* Bi3O3S [R-3]: r2SCAN with spin–orbit coupling (remark: The undoped crystal's own electrons and holes change the coefficient by 10 μV/K or more up to 10²¹ per cm³ at 300 K, up to 10²¹ at 600 K and up to 10²¹ at 900 K, and the second set's often at heavier doping and lower temperature too. Those values hang on the overlap, and on giving electrons and holes the same relaxation time. r2SCAN can close a real gap. HSE06 gives these bands no gap) Seebeck coefficient at zero doping and T = 300 K 5 uV/K, Seebeck coefficient at zero doping and T = 600 K 4 uV/K, Seebeck coefficient at zero doping and T = 900 K 6 uV/K
* Ba2Cu2HfS5 [C2/m]: r2SCAN with spin–orbit coupling (remark: The undoped crystal's own electrons and holes change the coefficient by 10 μV/K or more up to 10¹⁹ per cm³ at 600 K and up to 10²⁰ at 900 K, and the second set's often at heavier doping and lower temperature too. Those values, of which some even have their sign reversed, hang on the gap, and on giving electrons and holes the same relaxation time. r2SCAN usually makes a gap too narrow. HSE06 gives these bands a gap of 1.07 eV) Seebeck coefficient α without doping (third most conductive axis, T = 300 K) 229 uV/K, Seebeck coefficient α without doping (third most conductive axis, T = 600 K) 162 uV/K, Seebeck coefficient α without doping (third most conductive axis, T = 900 K) 130 uV/K
* YbZn2Sb2 [P-3m1, trigonal]: r2SCAN with spin–orbit coupling (remark: The undoped crystal's own electrons and holes change the coefficient by 10 μV/K or more up to 10²¹ per cm³ at 300 K, up to 10²¹ at 600 K and up to 10²¹ at 900 K, and the second set's often at heavier doping and lower temperature too. Those values, of which some even have their sign reversed, hang on the overlap, and on giving electrons and holes the same relaxation time. r2SCAN can close a real gap) Seebeck coefficient at zero doping and T = 300 K -46 uV/K, Seebeck coefficient at zero doping and T = 600 K -63 uV/K, Seebeck coefficient at zero doping and T = 900 K -70 uV/K
* anti-Ruddlesden–Popper Ca4Bi2O: r2SCAN with spin–orbit coupling (remark: The undoped crystal's own electrons and holes change the coefficient by 10 μV/K or more up to 10¹⁸ per cm³ at 900 K, and the second set's often at heavier doping and lower temperature too. Those values hang on the gap, and on giving electrons and holes the same relaxation time. r2SCAN usually makes a gap too narrow. HSE06 gives these bands a gap of 0.87 eV) Sa (undoped, 300 K) -161 uV/K, Sa (undoped, 600 K) -69 uV/K, Sa (undoped, 900 K) -40 uV/K, thermopower S (undoped, c direction, 300 K) 566 uV/K, thermopower S (undoped, c direction, 600 K) 355 uV/K, thermopower S (undoped, c direction, 900 K) 267 uV/K
* tetragonal thallium indium ditelluride: HSE06 with spin–orbit coupling Seebeck coefficient at zero doping and T = 600 K -154 uV/K, Seebeck coefficient at zero doping and T = 900 K -144 uV/K
* Ag2HgSnS4 [I-42m]: r2SCAN with spin–orbit coupling (remark: The undoped crystal's own electrons and holes change the coefficient by 10 μV/K or more up to 10¹⁹ per cm³ at 600 K and up to 10²⁰ at 900 K, and the second set's often at heavier doping and lower temperature too. Those values, of which some even have their sign reversed, hang on the gap, and on giving electrons and holes the same relaxation time. r2SCAN usually makes a gap too narrow. HSE06 gives these bands a gap of 0.96 eV) Seebeck coefficient at zero doping and T = 300 K -381 uV/K, Seebeck coefficient at zero doping and T = 600 K -182 uV/K, Seebeck coefficient at zero doping and T = 900 K -122 uV/K
* LaBiO4 [C2/c, monoclinic]: r2SCAN with spin–orbit coupling (remark: The undoped crystal's own electrons and holes change the coefficient by 10 μV/K or more up to 10¹⁸ per cm³ at 900 K, and the second set's often at heavier doping and lower temperature too. Those values hang on the gap, and on giving electrons and holes the same relaxation time. r2SCAN usually makes a gap too narrow. HSE06 gives these bands a gap of 2.49 eV) undoped Seebeck coefficient along the best-conducting direction at 900 K -756 uV/K, undoped Seebeck coefficient along the second-best conducting direction at 900 K -706 uV/K, Seebeck coefficient α without doping (third most conductive axis, T = 900 K) -709 uV/K
* Ba2SnSbAs [P2_1/m, monoclinic]: HSE06 with spin–orbit coupling undoped Seebeck coefficient along the best-conducting direction at 300 K -358 uV/K, undoped Seebeck coefficient along the best-conducting direction at 600 K -220 uV/K, undoped Seebeck coefficient along the best-conducting direction at 900 K -181 uV/K, undoped Seebeck coefficient along the second-best conducting direction at 300 K -209 uV/K, undoped Seebeck coefficient along the second-best conducting direction at 600 K -128 uV/K, undoped Seebeck coefficient along the second-best conducting direction at 900 K -94 uV/K
* AgInSeS [I2_12_12_1, orthorhombic]: HSE06 with spin–orbit coupling Seebeck coefficient at zero doping and T = 900 K -519 uV/K
* ordered Hg0.5Zn0.5Te [P-4m2, tetragonal]: r2SCAN with spin–orbit coupling (remark: The undoped crystal's own electrons and holes change the coefficient by 10 μV/K or more up to 10¹⁸ per cm³ at 600 K and up to 10¹⁹ at 900 K, and the second set's often at heavier doping and lower temperature too. Those values, of which some even have their sign reversed, hang on the gap, and on giving electrons and holes the same relaxation time. r2SCAN usually makes a gap too narrow. HSE06 gives these bands a gap of 0.67 eV) Sa (undoped, 300 K) -383 uV/K, Sa (undoped, 600 K) -218 uV/K, Sa (undoped, 900 K) -153 uV/K, thermopower S (undoped, c direction, 300 K) -415 uV/K, thermopower S (undoped, c direction, 600 K) -208 uV/K, thermopower S (undoped, c direction, 900 K) -142 uV/K
* CaBi2O6 [P4_2/mnm, tetragonal]: HSE06 with spin–orbit coupling Seebeck coefficient at zero doping and T = 600 K -698 uV/K, Seebeck coefficient at zero doping and T = 900 K -492 uV/K
* Ca2GaGeN [P2_1/m, monoclinic]: r2SCAN with spin–orbit coupling (remark: The undoped crystal's own electrons and holes change the coefficient by 10 μV/K or more up to 10¹⁹ per cm³ at 300 K, up to 10¹⁹ at 600 K and up to 10²⁰ at 900 K, and the second set's often at heavier doping and lower temperature too. Those values hang on the gap, and on giving electrons and holes the same relaxation time. r2SCAN usually makes a gap too narrow. HSE06 gives these bands a gap of 0.42 eV) undoped Seebeck coefficient along the best-conducting direction at 300 K 188 uV/K, undoped Seebeck coefficient along the best-conducting direction at 600 K 145 uV/K, undoped Seebeck coefficient along the best-conducting direction at 900 K 136 uV/K, undoped Seebeck coefficient along the second-best conducting direction at 300 K -218 uV/K, undoped Seebeck coefficient along the second-best conducting direction at 600 K -170 uV/K, undoped Seebeck coefficient along the second-best conducting direction at 900 K -145 uV/K
* BeCdSn2As4 [I-42m, tetragonal]: r2SCAN with spin–orbit coupling (remark: The undoped crystal's own electrons and holes change the coefficient by 10 μV/K or more up to 10¹⁹ per cm³ at 600 K and up to 10²⁰ at 900 K, and the second set's often at heavier doping and lower temperature too. Those values, of which some even have their sign reversed, hang on the gap, and on giving electrons and holes the same relaxation time. r2SCAN usually makes a gap too narrow. HSE06 gives these bands a gap of 0.60 eV) Seebeck coefficient at zero doping and T = 300 K -287 uV/K, Seebeck coefficient at zero doping and T = 600 K -182 uV/K, Seebeck coefficient at zero doping and T = 900 K -134 uV/K
* zinc oxide [P3m1, trigonal]: r2SCAN with spin–orbit coupling (remark: The undoped crystal's own electrons and holes change the coefficient by 10 μV/K or more up to 10¹⁸ per cm³ at 900 K, and the second set's often at heavier doping and lower temperature too. Those values hang on the gap, and on giving electrons and holes the same relaxation time. r2SCAN usually makes a gap too narrow. HSE06 gives these bands a gap of 2.44 eV) Seebeck coefficient at zero doping and T = 900 K -524 uV/K
* Cu2ZnSiTeS3 [Cm, monoclinic]: r2SCAN with spin–orbit coupling (remark: The undoped crystal's own electrons and holes change the coefficient by 10 μV/K or more up to 10¹⁸ per cm³ at 900 K, and the second set's often at heavier doping and lower temperature too. Those values hang on the gap, and on giving electrons and holes the same relaxation time. r2SCAN usually makes a gap too narrow. HSE06 gives these bands a gap of 1.84 eV) Seebeck coefficient at zero doping and T = 600 K -525 uV/K, Seebeck coefficient at zero doping and T = 900 K -366 uV/K
* HfTi2Ni4Sb4 [I-42m, tetragonal]: r2SCAN with spin–orbit coupling (remark: The undoped crystal's own electrons and holes change the coefficient by 10 μV/K or more up to 10¹⁸ per cm³ at 600 K and up to 10¹⁹ at 900 K, and the second set's often at heavier doping and lower temperature too. Those values, of which some even have their sign reversed, hang on the gap, and on giving electrons and holes the same relaxation time. HSE06 gives these bands a gap of 0.88 eV) Seebeck coefficient at zero doping and T = 600 K -69 uV/K, Seebeck coefficient at zero doping and T = 900 K -107 uV/K